DFT results

Compound  Space group  Functional  Remark  Harmonic average of the effective mass of holes over crystal directions [m_e]
Sn3S2Se4  C2/m  DFT-r2SCAN  doubtful  0.475